Calculated properties

Within transition-state theory on HSE06-D3(BJ)//r²SCAN+rVV10 with a ωB97M-V cluster correction, the etch step (*O)ZrF3 + HF(g) → *OH + ZrF4(g) (HF breaking the last Zr-O back bond; once the site has reacted with 2 HF; Zr in place of the reacting Si atom; the site also has a dative bond to *OH) on OH-terminated SiO2(101) (α-cristobalite, single silanols, 4.9 OH nm⁻²) (1.63 nm² surface cell) (remark: r2SCAN+rVV10 missed its lab check on barriers; the products lie above the transition state; the saddle may be that of another motion) is found to have a log10 of the reaction rate per free site in s⁻¹ from the gas phase at 1 Torr and 25 °C of -2.4, a log10 of the reaction rate per free site in s⁻¹ from the gas phase at 1 Torr and 250 °C of -0.6, a log10 of the reaction rate per free site in s⁻¹ from the gas phase at 1 Torr and 600 °C of 0.5, a log10 of the rate constant in s⁻¹ for passage from the adsorbed state through the TS at 25 °C of -0.8, a log10 of the rate constant in s⁻¹ for passage from the adsorbed state through the TS at 250 °C of 4.6 and a log10 of the rate constant in s⁻¹ for passage from the adsorbed state through the TS at 600 °C of 7.4.
the reaction Ru(tmm)(CO)3* → Ru(tmm)(CO)2* + CO* on Ru(10-15) precovered with 8.9 O per nm² (1.69 nm² cell, tmm: trimethylenemethane) was studied in RPBE//rev-vdW-DF2 (remark: the layer rearranges into a higher form than its reference, and a lower one may exist; an adsorbed state may be short-lived; the layer has a lower arrangement that the search missed; the barrier may be far too high, as the path may not begin at the reactant's lowest pose; the search may have missed a lower arrangement of the layer), where its activation barrier relative to the adsorbed reactant equals 0.49 eV.
Within RPBE on r²SCAN geometries, one impact of a neutral 50 eV Ar atom on fluorinated monoclinic HfO2(-111), with 18.3 F per nm², after 4.6 exchanges per nm² of O for 2 F (incident along the normal, aimed at a point 0.1 Å from the highest Hf atom, on a line that passes 1.35 Å from F 1.2 Å above the top and 1.67 Å from F 1.0 Å above the top, slab at 0 K, at the moment of the greatest force on the projectile) (remark: not checked against measurements; one trajectory, not a mean) is found to have a system potential energy measured from that of the unperturbed target and the free projectile of 34.59 eV.
Within r²SCAN+rVV10//rev-vdW-DF2, the reaction Rh(MeCp)(chd)* → Rh(cyclo[C(CH2)CHCHCHCH])(chd)* + H* on Rh(111) precovered with 7.6 O per nm² (1.57 nm² cell, chd: 1,3-cyclohexadiene) (remark: the same calculation in rev-vdW-DF2 missed its lab check on clean surfaces' barriers; the layer has a lower arrangement that the search missed; the barrier may be too high, as the path starts above the reactants' lowest state; the layer rearranges into a higher form than its reference, and a lower one may exist; the search may have missed a lower arrangement of the layer; the slab's lower magnetic state isn't used; it binds differently on the clean surface) is found to have an E_TS(covered) − E_TS(clean), both relative to the gas phase of 0.60 eV.
Within LC-ωPBE-D3(BJ)/SMD//B3LYP-D4, F⁻-induced Mo–O bond scission in the MoO3 model cluster MoO2(OH)-OMoO2OH in water (no additional explicit waters, 1 M etchant, path with the incoming group binding the metal first) (remark: this method missed its lab check; the vibrations don't confirm a saddle; includes the metal's uptake of water; the metal may hold too few waters; with so few waters the separated reactants lie too high, so the etchant seems too reactive; forms with a further bridge, which can be much lower, were left out) is found to have a relative free energy of TS2 at 25 °C (Mo-O cleavage, separated reactants taken as zero) of -73.2 kJ mol⁻¹.
Within DFT-HSE06, the La_Hf–Si_Hf pair in hafnon (hafnium(IV) silicate) (charge -2, spin 1/2, about C1 symmetry, nucleus: Si with 3 O at 1.71 to 1.77 Å, part of the defect and with the most spin) is found to have an atomic spin population (Voronoi partitioning) of 0.618 electrons, an atomic s spin population ρ_s (PAW sphere) of 0.258 electrons, an atomic p spin population ρ_p (PAW sphere) of 0.152 electrons and a d contribution to the site's PAW-sphere spin magnetisation of 0.004 electrons.
Within PBE0-D3(BJ)/SMD//B3LYP-D4, Ta2O5 etching in water (cluster TaO(OH)2-OTaO(OH)2, Ta-O bond broken by 2 HF) (3 additional explicit water molecules, 1 M preassociated etchant, incoming ligand binds to the metal first) (remark: this method missed its lab check; no saddle was found, so a constrained structure stands in for it; includes the metal's uptake of water; the metal may hold too few waters; forms with a further bridge, which can be much lower, were left out) is found to have a G_rel of the 4th TS (Ta–O bond-breaking step, 25 °C, separated reactants as reference) of -79.7 kJ mol⁻¹.
The etch step Br2(g) → Br and Br, at the surface (Br2 breaking its Br-Br bond) on hexagonal La2O3(0001) with no adsorbates (1.20 nm² surface cell) was studied in RPBE//r²SCAN+rVV10 (remark: not checked against measurements; a lower path may exist; no saddle was found), where its E(TS) − E(adsorbed reactants) equals 0.22 eV.
A Mo_Al center in sapphire (aluminum(III) oxide) (charge +1, spin 1, about C1 symmetry, nucleus: Al with 6 O at 1.83 to 1.99 Å, 3.54 Å from the atom with the most spin, mean of 2 alike) was studied in DD-PBE0 on HSE06 geometries (remark: the isotropic part lacks core polarization), where its isotropic hyperfine parameter a for ²⁷Al equals 5.64 MHz and its axial part b of the aluminum-27 hyperfine interaction (A∥ = A_iso + 2b) equals 0.80 MHz.
Within harmonic transition-state theory on RPBE//rev-vdW-DF2, the reaction AlCpI* → AlI* + (Cp)* on Al-terminated NiAl(100) (remark: an adsorbate's ring lies on the surface, and has nearly left its metal; the barrier may be far too high, as the path may not begin at the reactant's lowest pose; further bonds break past the saddle) is found to have a 200 °C forward rate constant, log10(k/s⁻¹) of 8.5, a 300 °C forward rate constant, log10(k/s⁻¹) of 9.3 and a 400 °C forward rate constant, log10(k/s⁻¹) of 9.9.
Within r²SCAN+rVV10//rev-vdW-DF2, adsorbed Si2H6 on the silicon-terminated (110) surface of Mo3Si already bearing 3.7 PF3 per square nanometer (surface cell area 1.35 nm²) (remark: the same calculation in rev-vdW-DF2 missed its lab check on clean surfaces; the layer rearranges into a higher form than its reference, and a lower one may exist; an adsorbate has partly split) is found to have an E_ads − E_ads(clean surface), positive if weaker of 0.82 eV.
Within rev-vdW-DF2//r²SCAN+rVV10, the reaction O-H* + Ti(NMe2)4 → O-Ti(NMe2)3* + HNMe2 (first ligand exchange) on Si(100)-(2×1), with one OH and one H on each dimer, and every OH on the same side of the row (1.18 nm² cell) (remark: not checked against measurements) is found to have a pre-reaction adsorption energy (negative = energetically favorable) of -0.91 eV, a final-state energy with the by-product desorbed, referenced to the isolated reactants of -1.36 eV, an energy of the separated products relative to the separated reactants for the best site identified of -1.47 eV, a pre-desorption reaction energy E_rxn (vs. separated reactants) of -1.95 eV and a ΔE for desorption of the volatile product of 0.59 eV.
The reaction Ga(OH)* + Cl* + H2O(g) → Ga(OH)2* + HCl(g) at a top Ga atom (originally bonded to 3 N and 2 Cl) on 3/4-ML Cl-covered GaN(0001) (ML = one Cl per top Ga) (1.05 nm² surface cell) was studied in ωB97M-V//r²SCAN+rVV10 (remark: not checked against measurements; the polar slab has an unscreened field), where its reaction energy of the ligand's uptake equals 0.28 eV.
Within RPBE, HfC [Fm-3m] (in shear on (111) along [11-2], other stresses relaxed) is found to have a true shear stress τ at γ = 1.4% of 2.58 GPa, a true shear stress τ at γ = 3.5% of 6.51 GPa, a true shear stress τ at γ = 7% of 13.1 GPa, a true shear stress τ at γ = 10.5% of 19.5 GPa, a true shear stress τ at γ = 14% of 25.5 GPa and a true shear stress τ at γ = 17.5% of 31.1 GPa.
a Hf0.5Zr0.5O2(001) thin-film capacitor (polar Pca21 phase, SrO-terminated SrVO3(001) electrodes, short-circuited) (8 cation planes thick, ordered alloy, cubic perovskite SrVO3 strained to fit the film, abrupt single-domain model, polarization counted from cubic fluorite) was studied in LDA on r²SCAN+rVV10 geometries (remark: the same calculation in r2SCAN+rVV10 missed its lab check; the electrode is strained by up to 6.8%; sensitive to spin; includes any change in the interface's bonding), where its switching-induced shift of the electron injection barrier (P away from minus toward the electrode) equals -0.72 eV.
the transition state of the gas-phase protolysis NbCl5 + PH3 → Nb(PH2)Cl4 + HCl (singlet path) was studied in ωB97X-D3(BJ), where its length of the breaking Nb–Cl bond equals 2.72 Å, its Mayer bond index of the breaking Nb···Cl bond equals 0.52, its length of the breaking H–P bond equals 1.77 Å, its Mayer bond index of the breaking H···P bond equals 0.37, its Nb-P distance (forming bond) equals 2.57 Å and its Mayer bond order of the incipient Nb···P bond equals 0.89.
near-interface O interstitial in HfO2/Ge(001) (1.1 Å into the Ge from interface 1, the upper (001) face of Ge against HfO2, bonded to 2 Ge at charge +2, bonded to 1 Ge + 1 Hf at charge -2) was studied in DFT-HSE06 (remark: one site in one model; one charge is only metastable; includes a wider rearrangement of the stack; its rebonding leaves an atom further out short of a bond; not converged with the cell's size; its depth differs with its charge; this method missed its lab check; includes rebonding), where its mass-weighted displacement ΔQ between charge states 0 and -2 equals 19.0 amu^½ Å.
Within rev-vdW-DF2, the reaction MoCp2Cl2* + B* → MoCp2Cl* + BCl* on Mo(110) (remark: the barrier may be far too high, as the path may not begin at the reactant's lowest pose) is found to have a molybdenum-chlorine distance in the activated complex (bond being broken) of 2.69 Å, a modulus of the imaginary harmonic frequency of the transition structure on a rigid slab of 130 cm^-1, a q_Bader(ads) at the TS of -1.79 e and a ZPE correction to the forward barrier of 0.03 eV.
Within r²SCAN with half a core hole, an O atom (of a hydroxyl; neighbours Zn at 2.10 Å (which has 4 O), In at 2.24 Å (6 O), In at 2.30 Å (6 O); H at 0.984 Å; 0.98 Å from the defect) at interstitial H (charge +1; as a hydroxyl; nearest metals Zn at 2.4 Å, Zn at 2.4 Å, In at 2.5 Å, In at 2.6 Å and In at 2.7 Å) in amorphous In-Ga-Zn-O (In:Ga:Zn = 2:1:3) (1 eV broadening, energies calibrated against the measured ZnO peak) (remark: not checked against measurements; a learned potential made the glass) is found to have an O K-edge absorption cross section at the 1st of 2 peaks of 0.89 Mb and an absolute height of the 2nd of 2 peaks in the oxygen K-edge absorption spectrum of 1.24 Mb.
A N_S center in zinc-blende ZnS [F-43m, No. 216] was studied in DD-RSH-CAM (remark: not converged with the cell's size; a lower state may be missing; this method missed its lab check on levels), where its ZPL (e⁻ capture at q = 0) equals 3.30 eV, its reorganization energy for electron capture by the q = 0 defect equals 0.81 eV, its avg. phonon energy (e⁻ capture at q = 0) equals 33 meV, its lower bound on the electron–phonon coupling strength (Huang–Rhys S) for electron capture at defect charge 0 equals 24.5, its classical activation energy for non-radiative electron capture by a centre of charge 0 equals 1.92 eV and its emission peak energy for radiative electron capture in charge state 0 equals 2.49 eV.
2H-MoSe2 (P63/mmc) with Cl on 2.08% of the Se sites (6.7×10²⁰ cm⁻³) (bulk layered crystal, periodic array of neutral dopants, at the undoped r2SCAN+rVV10 lattice, site symmetry 3m, no spin-orbit coupling) was studied in HSE06 on r²SCAN+rVV10 geometries (remark: not checked against measurements; another form is close in energy, and other methods may prefer it), where its shift of the valence band maximum on doping, referenced to the host atomic cores equals -0.030 eV, its spectral weight P_Km(k) of the valence band edge state equals 99 % and its atom-projected weight of Cl at the valence band edge E_V equals 0.2 %.
third intermediate, HF2⁻(aq) cleavage of Si-O in Si(OSiH3)F2-OSiH3 (cluster model of SiO2) (4 further explicit waters, etchant at 1 mol/L, associative path; at this point: adduct) was studied in ωB97M-V/SMD//B3LYP-D4, where its Wiberg bond order (WBO) of the silicon–oxygen bond to the leaving group equals 0.38, its central Si atomic charge (IAO) equals 1.96 e and its IAO-derived partial atomic charge on the O being displaced equals -0.85 e.
An O atom (bonded to 2 In and 1 Ga; 3.39 Å from the defect) at interstitial H (charge -1; as H on metal; nearest metals Ga at 1.6 Å, Ga at 2.9 Å, In at 2.9 Å, In at 3.0 Å and Ga at 3.2 Å) in a-InGaO (In:Ga = 3:1) was studied in LAK on r²SCAN geometries (remark: such values missed their lab check; a learned potential made the glass; usually not the lowest form at this charge), where its ¹⁷O QCC (C_Q) equals 3.86 MHz.
Within CCSD(T)//ωB97X-D3(BJ), the gas-phase dissociative ionization e⁻ + Co(allyl)(CO)2 → Co(CO)2⁺ + allyl + 2 e⁻ (remark: not checked against measurements; a large triples correction) is found to have a thermochemical threshold at 0 K of 10.23 eV.
ZrCl4 on an AlN(10-10) slab terminated by one OH per top Al atom and one H per top N atom (non-dissociative adsorption, θ = 1.08 nm⁻²) was studied in r²SCAN+rVV10 (remark: the surface is metastable, as it has a lower form), where its shortest adsorbate–surface Zr–O distance equals 2.26 Å, its closest H···Cl hydrogen-bonding contact, surface N-H as donor equals 2.54 Å and its largest adsorption-induced change in Zr-Cl bond length equals 0.190 Å.
Within DFT-r2SCAN, cleavage through a sheet of Ca on Al sites in the (111) plane of cubic aluminium (Al) [Fm-3m, No. 225] (Γ_Ca = 3.63 nm⁻² (1 per 4 primitive 2D cells), cell charge q = 0, cleavage between atomic planes spaced by 2.30 Å, pre-cleavage state with Ca in the host) (remark: estimated from the stress that remains) is found to have an expansion perpendicular to the sheet of 0.33 Å.
A Be_Pb center in tetragonal lead(II) titanate [P4mm, No. 99] (chemical potentials referenced to the elemental phases) was studied in r²SCAN with HSE06 band edges (remark: not checked against measurements), where its formation energy (E_F = E_g/2) equals -1.48 eV and its energetically most favorable charge state, Fermi level halfway between VBM and CBM equals 0.00 e.
an isolated Cr adatom on graphene was studied in transition-state theory on rev-vdW-DF2 (remark: the same calculation in r2SCAN+rVV10 missed its lab check on barriers; the prefactor is assumed, and may be tenfold off; only a scale, as the barrier is under 3 kT), where its hop frequency per pathway in the easiest direction at 25 °C equals 4.9e+12 s⁻¹, its hop frequency per pathway in the easiest direction at 100 °C equals 6.5e+12 s⁻¹, its hop frequency per pathway in the easiest direction at 250 °C equals 9.5e+12 s⁻¹ and its hop frequency per pathway in the easiest direction at 400 °C equals 1.3e+13 s⁻¹.
Within PBEsol ΔSCF on r²SCAN+rVV10 geometries, a B atom (in BCl2; bonded to 2 Cl, and to N of the surface) of reacted BCl3 (split into BCl2 (on N) and Cl (on Si)) on pristine β-Si3N4(10-10) (θ = 0.76 nm⁻²) (remark: its lab check passed, but had no case like this; other products may be lower; less sure, as electrons probably drifted into a level that the hole pulls down) is found to have a B 1s binding energy (referenced to the vacuum level of the adsorbate-free surface, calibrated to one measured line) of 197.76 eV.
a one-layer AgSbP2S6 sheet adopting the CuInP2S6 structure (lowest-energy structure from a 2×1 supercell search, polar-phase lattice, space group P21) was studied in r²SCAN+rVV10 (remark: not checked against measurements; it has no polar well; only roughly relaxed, and may have returned to the polar or another known form), where its energy difference from the polar phase equals 0.0 meV per 10-atom cell, its magnitude of the electrostatic potential step across it equals 0.01 V and its thickness between the outermost atomic planes equals 3.64 Å.
Within PBE0-D3(BJ) on r²SCAN+rVV10 geometries, one Ar atom in amorphous SnO2 (at one cell's lowest site, centred 1.42 Å from the nearest atom of the undisturbed glass, closest contact Ar to O 2.47 Å) (remark: not checked against measurements; a learned potential made the glass; bonds of the glass change) is found to have an energy of solution from the gas phase (negative if energetically favourable) of 1.78 eV.
Within r²SCAN+rVV10 on rev-vdW-DF2 geometries, an ordered monolayer of the sulfonic acid C18H38O3S (R-SO3H → RSO3* + ½ H2, R = octadecyl) on unmodified RuAl (110) surface (Γ = 3.19 molecules nm⁻², 2/cell) (remark: not checked against measurements; r2SCAN+rVV10's magnetism here may be an artefact) is found to have a SAM formation energy per molecule vs the unfunctionalized surface and gas-phase precursor (negative if exothermic) of -3.18 eV and a work function of the surface without the monolayer of 4.82 eV.